DFT results

DFT (LDA) run on tetragonal MnPb2 (space group I4/mcm, no. 140) (remark: not the ground state) finished: atomic volume = 21.6 Å3/atom